{"compound": "LaCuGa₆", "space_group": "P4/mmm, #123", "method": "DFT (r2SCAN)", "number of electrons in occupied 5d states per La atom": 2.1, "centre of gravity of the occupied La 5d states with respect to the Fermi energy [eV]": -2.90, "number of electrons in occupied 4f states per La atom": 0.2, "centre of gravity of the occupied La 4f states with respect to the Fermi energy [eV]": -1.51, "number of electrons in occupied 3d states per Cu atom": 9.7, "centre of gravity of the occupied Cu 3d states with respect to the Fermi energy [eV]": -3.89}
{"compound": "La₅B₄N₉", "space_group": "Pbcm, #57", "method": "DFT (r2SCAN)", "number of electrons in occupied 2p states per N atom": 4.0, "centroid of the occupied N 2p PDOS (E_VBM = 0) [eV]": -2.72}
{"compound": "CrTeSe", "space_group": "C2/m", "method": "r²SCAN+rVV10", "number of electrons in occupied 4p states per Se atom": 4.5, "centre of gravity of the occupied Se 4p states with respect to the Fermi energy [eV]": -2.57}
{"compound": "LaRuRh2Ga4", "space_group": "R-3m", "method": "DFT (r2SCAN)", "number of electrons in occupied 4d states per Rh atom": 8.4, "centre of gravity of the occupied Rh 4d states with respect to the Fermi energy [eV]": -2.46, "number of electrons in occupied 4s states per Ga atom": 1.0, "centre of gravity of the occupied Ga 4s states with respect to the Fermi energy [eV]": -6.89, "number of electrons in occupied 4p states per Ga atom": 2.0, "centre of gravity of the occupied Ga 4p states with respect to the Fermi energy [eV]": -3.38}
{"compound": "PtAg₄Au", "space_group": "C2/m, #12", "method": "DFT (r2SCAN)", "number of electrons in occupied 5d states per Pt atom": 9.3, "centre of gravity of the occupied Pt 5d states with respect to the Fermi energy [eV]": -2.28, "number of electrons in occupied 4d states per Ag atom": 9.9, "centre of gravity of the occupied Ag 4d states with respect to the Fermi energy [eV]": -4.58, "number of electrons in occupied 5d states per Au atom": 9.8, "centre of gravity of the occupied Au 5d states with respect to the Fermi energy [eV]": -4.29}
{"compound": "Ca2Pd4Ge3Si", "space_group": "P-4m2", "method": "DFT (r2SCAN)", "number of electrons in occupied 4d states per Pd atom": 9.3, "centre of gravity of the occupied Pd 4d states with respect to the Fermi energy [eV]": -3.82, "number of electrons in occupied 4s states per Ge atom": 1.5, "centre of gravity of the occupied Ge 4s states with respect to the Fermi energy [eV]": -8.92, "number of electrons in occupied 4p states per Ge atom": 3.1, "centre of gravity of the occupied Ge 4p states with respect to the Fermi energy [eV]": -3.26}
{"compound": "RbMnInCl4", "space_group": "P21/m", "method": "r²SCAN+U+rVV10", "number of electrons in occupied 4p states per Rb atom": 6.0, "centroid of the occupied Rb 4p PDOS (E_VBM = 0) [eV]": -9.83, "number of electrons in occupied 3d states per Mn atom": 5.2, "centroid of the occupied Mn 3d PDOS (E_VBM = 0) [eV]": -3.05, "number of electrons in occupied 5s states per In atom": 1.9, "centroid of the occupied In 5s PDOS (E_VBM = 0) [eV]": -2.11}
{"compound": "Cs₂MnI₂Br₄", "space_group": "I4/mmm, #139", "method": "r²SCAN+U+rVV10", "number of electrons in occupied 4p states per Br atom": 5.5, "centroid of the occupied Br 4p PDOS (E_VBM = 0) [eV]": -2.21}
{"compound": "LiNbFeGe", "space_group": "F-43m", "method": "DFT (r2SCAN)", "number of electrons in occupied 4p states per Ge atom": 3.3, "centroid of the occupied Ge 4p PDOS (E_VBM = 0) [eV]": -3.54}
{"compound": "Ca₂RuIr₃Ga₄", "space_group": "P-4m2, #115", "method": "DFT (r2SCAN)", "number of electrons in occupied 4p states per Ga atom": 2.2, "centre of gravity of the occupied Ga 4p states with respect to the Fermi energy [eV]": -3.25}
{"compound": "zinc uranate", "space_group": "Cmmm, #65", "method": "DFT (r2SCAN)", "number of electrons in occupied 3d states per Zn atom": 9.9, "centroid of the occupied Zn 3d PDOS (E_VBM = 0) [eV]": -4.55, "number of electrons in occupied 6d states per U atom": 1.6, "centroid of the occupied U 6d PDOS (E_VBM = 0) [eV]": -3.52, "number of electrons in occupied 5f states per U atom": 2.5, "centroid of the occupied U 5f PDOS (E_VBM = 0) [eV]": -1.89}
{"compound": "BaAgInP₂", "space_group": "C2/m, #12", "method": "r²SCAN+rVV10", "number of electrons in occupied 5p states per Ba atom": 6.0, "centroid of the occupied Ba 5p PDOS (E_VBM = 0) [eV]": -13.91, "number of electrons in occupied 4d states per Ag atom": 9.8, "centroid of the occupied Ag 4d PDOS (E_VBM = 0) [eV]": -4.95, "number of electrons in occupied 5s states per In atom": 1.1, "centroid of the occupied In 5s PDOS (E_VBM = 0) [eV]": -6.80}
{"compound": "CsCdPuTe3", "space_group": "Cmcm", "method": "r²SCAN+rVV10", "number of electrons in occupied 5p states per Cs atom": 6.0, "centroid of the occupied Cs 5p PDOS (E_VBM = 0) [eV]": -8.88, "number of electrons in occupied 4d states per Cd atom": 10, "centroid of the occupied Cd 4d PDOS (E_VBM = 0) [eV]": -8.92, "number of electrons in occupied 6d states per Pu atom": 2.2, "number of electrons in occupied 5f states per Pu atom": 5.4}
{"compound": "La₃ScMg₄", "space_group": "P4/mmm, #123", "method": "DFT (r2SCAN)", "number of electrons in occupied 5d states per La atom": 2.8, "centre of gravity of the occupied La 5d states with respect to the Fermi energy [eV]": -1.13, "number of electrons in occupied 4f states per La atom": 0.1, "centre of gravity of the occupied La 4f states with respect to the Fermi energy [eV]": -0.66, "number of electrons in occupied 3d states per Sc atom": 2.0, "centre of gravity of the occupied Sc 3d states with respect to the Fermi energy [eV]": -0.92}
{"compound": "ScZr₂Pt", "space_group": "Immm, #71", "method": "DFT (r2SCAN)", "number of electrons in occupied 3d states per Sc atom": 1.7, "centre of gravity of the occupied Sc 3d states with respect to the Fermi energy [eV]": -1.86, "number of electrons in occupied 4d states per Zr atom": 3.2, "centre of gravity of the occupied Zr 4d states with respect to the Fermi energy [eV]": -1.69, "number of electrons in occupied 5d states per Pt atom": 8.9, "centre of gravity of the occupied Pt 5d states with respect to the Fermi energy [eV]": -3.93}
{"compound": "Mo₂GeC", "space_group": "P6₃/mmc, #194", "method": "DFT (r2SCAN)", "number of electrons in occupied 2p states per C atom": 3.1, "centre of gravity of the occupied C 2p states with respect to the Fermi energy [eV]": -5.73}
{"compound": "Pd₄CuGaP", "space_group": "P4/mmm, #123", "method": "DFT (r2SCAN)", "number of electrons in occupied 4p states per Ga atom": 2.2, "centre of gravity of the occupied Ga 4p states with respect to the Fermi energy [eV]": -4.33, "number of electrons in occupied 3p states per P atom": 3.5, "centre of gravity of the occupied P 3p states with respect to the Fermi energy [eV]": -5.52}
{"compound": "CrPd5Sb", "space_group": "P4/mmm", "method": "DFT (r2SCAN)", "number of electrons in occupied 3d states per Cr atom": 4.8, "centre of gravity of the occupied Cr 3d states with respect to the Fermi energy [eV]": -1.61, "number of electrons in occupied 4d states per Pd atom": 9.4, "centre of gravity of the occupied Pd 4d states with respect to the Fermi energy [eV]": -2.97, "number of electrons in occupied 5s states per Sb atom": 1.5, "centre of gravity of the occupied Sb 5s states with respect to the Fermi energy [eV]": -10.31}
{"compound": "C₁₆H₁₃NO₃S₂", "space_group": "P2₁, #4", "method": "r²SCAN+rVV10", "number of electrons in occupied 2p states per C atom": 2.8, "centroid of the occupied C 2p PDOS (E_VBM = 0) [eV]": -4.73, "number of electrons in occupied 1s states per H atom": 0.7, "centroid of the occupied H 1s PDOS (E_VBM = 0) [eV]": -5.69, "number of electrons in occupied 2p states per O atom": 4.7, "centroid of the occupied O 2p PDOS (E_VBM = 0) [eV]": -3.63}
{"compound": "Na₂BaCeF₈", "space_group": "I-4m2, #119", "method": "DFT (r2SCAN)", "number of electrons in occupied 2p states per F atom": 5.6, "centroid of the occupied F 2p PDOS (E_VBM = 0) [eV]": -1.13}
{"compound": "Pd₅Cu₂Ga", "space_group": "Pbam, #55", "method": "DFT (r2SCAN)", "number of electrons in occupied 4d states per Pd atom": 9.4, "centre of gravity of the occupied Pd 4d states with respect to the Fermi energy [eV]": -2.75, "number of electrons in occupied 3d states per Cu atom": 9.8, "centre of gravity of the occupied Cu 3d states with respect to the Fermi energy [eV]": -2.16, "number of electrons in occupied 4s states per Ga atom": 1.2, "centre of gravity of the occupied Ga 4s states with respect to the Fermi energy [eV]": -7.22}
{"compound": "C₃₀H₃₀Fe₂N₆O₁₁", "space_group": "C2, #5", "method": "r²SCAN+rVV10", "number of electrons in occupied 2p states per N atom": 3.3, "centroid of the occupied N 2p PDOS (E_VBM = 0) [eV]": -5.05, "number of electrons in occupied 1s states per H atom": 0.7, "centroid of the occupied H 1s PDOS (E_VBM = 0) [eV]": -6.13, "number of electrons in occupied 3d states per Fe atom": 5.8, "centroid of the occupied Fe 3d PDOS (E_VBM = 0) [eV]": -3.70}
{"compound": "C₁₆H₁₃N₃O₄S₂", "space_group": "P-1, #2", "method": "r²SCAN+rVV10", "number of electrons in occupied 2p states per C atom": 2.8, "centroid of the occupied C 2p PDOS (E_VBM = 0) [eV]": -4.43, "number of electrons in occupied 1s states per H atom": 0.7, "centroid of the occupied H 1s PDOS (E_VBM = 0) [eV]": -5.00, "number of electrons in occupied 2p states per O atom": 4.8, "centroid of the occupied O 2p PDOS (E_VBM = 0) [eV]": -3.10}
{"compound": "BaCoAs2", "space_group": "Fmm2", "method": "DFT (r2SCAN)", "number of electrons in occupied 5p states per Ba atom": 6.0, "centre of gravity of the occupied Ba 5p states with respect to the Fermi energy [eV]": -13.69, "number of electrons in occupied 3d states per Co atom": 7.9, "centre of gravity of the occupied Co 3d states with respect to the Fermi energy [eV]": -2.18, "number of electrons in occupied 4s states per As atom": 1.7, "centre of gravity of the occupied As 4s states with respect to the Fermi energy [eV]": -11.02}
{"compound": "TlFePuO₆", "space_group": "C2/c, #15", "method": "r²SCAN+U", "number of electrons in occupied 6d states per Pu atom": 1.6, "centroid of the occupied Pu 6d PDOS (E_VBM = 0) [eV]": -3.90, "number of electrons in occupied 5f states per Pu atom": 4.7, "centroid of the occupied Pu 5f PDOS (E_VBM = 0) [eV]": -1.98, "number of electrons in occupied 2p states per O atom": 4.7, "centroid of the occupied O 2p PDOS (E_VBM = 0) [eV]": -2.70}
{"compound": "MnPd₉Sb₂", "space_group": "P4/mmm, #123", "method": "DFT (r2SCAN)", "number of electrons in occupied 3d states per Mn atom": 5.4, "centre of gravity of the occupied Mn 3d states with respect to the Fermi energy [eV]": -3.03, "number of electrons in occupied 4d states per Pd atom": 9.4, "centre of gravity of the occupied Pd 4d states with respect to the Fermi energy [eV]": -2.84, "number of electrons in occupied 5s states per Sb atom": 1.6, "centre of gravity of the occupied Sb 5s states with respect to the Fermi energy [eV]": -9.89}
{"compound": "ZrMnAl₂", "space_group": "Cmcm, #63", "method": "DFT (r2SCAN)", "number of electrons in occupied 4d states per Zr atom": 3.1, "centre of gravity of the occupied Zr 4d states with respect to the Fermi energy [eV]": -2.13, "number of electrons in occupied 3d states per Mn atom": 5.7, "centre of gravity of the occupied Mn 3d states with respect to the Fermi energy [eV]": -2.97, "number of electrons in occupied 3p states per Al atom": 2.4, "centre of gravity of the occupied Al 3p states with respect to the Fermi energy [eV]": -3.17}
{"compound": "Ho2Fe3Si5", "space_group": "P4/mnc", "method": "DFT (r2SCAN)", "number of electrons in occupied 5d states per Ho atom": 2.5, "centre of gravity of the occupied Ho 5d states with respect to the Fermi energy [eV]": -3.16, "number of electrons in occupied 3d states per Fe atom": 7.1, "centre of gravity of the occupied Fe 3d states with respect to the Fermi energy [eV]": -1.88, "number of electrons in occupied 3p states per Si atom": 2.8, "centre of gravity of the occupied Si 3p states with respect to the Fermi energy [eV]": -4.03}
{"compound": "Eu2MnSi2O7", "space_group": "P-421m", "method": "r²SCAN+U", "number of electrons in occupied 5d states per Eu atom": 0.7, "centroid of the occupied Eu 5d PDOS (E_VBM = 0) [eV]": -6.72, "number of electrons in occupied 4f states per Eu atom": 7.0, "centroid of the occupied Eu 4f PDOS (E_VBM = 0) [eV]": -0.08, "number of electrons in occupied 3d states per Mn atom": 5.2, "centroid of the occupied Mn 3d PDOS (E_VBM = 0) [eV]": -4.95}
{"compound": "HgCd₅Br₁₂", "space_group": "C2/m, #12", "method": "r²SCAN+rVV10", "number of electrons in occupied 5d states per Hg atom": 10, "centroid of the occupied Hg 5d PDOS (E_VBM = 0) [eV]": -5.39, "number of electrons in occupied 4d states per Cd atom": 10, "centroid of the occupied Cd 4d PDOS (E_VBM = 0) [eV]": -7.10, "number of electrons in occupied 4p states per Br atom": 5.6, "centroid of the occupied Br 4p PDOS (E_VBM = 0) [eV]": -1.52}
{"compound": "Sr₃CeS₇", "space_group": "Imm2, #44", "method": "r²SCAN+rVV10", "number of electrons in occupied 5d states per Ce atom": 2.2, "number of electrons in occupied 4f states per Ce atom": 1.0, "centroid of the occupied Ce 4f PDOS (E_VBM = 0) [eV]": -0.92, "number of electrons in occupied 3p states per S atom": 4.8, "centroid of the occupied S 3p PDOS (E_VBM = 0) [eV]": -2.10}
{"compound": "La₃CoAg", "space_group": "C2/m, #12", "method": "DFT (r2SCAN)", "number of electrons in occupied 5d states per La atom": 2.3, "centre of gravity of the occupied La 5d states with respect to the Fermi energy [eV]": -1.52, "number of electrons in occupied 4f states per La atom": 0.2, "centre of gravity of the occupied La 4f states with respect to the Fermi energy [eV]": -1.30, "number of electrons in occupied 3d states per Co atom": 7.9, "centre of gravity of the occupied Co 3d states with respect to the Fermi energy [eV]": -1.71}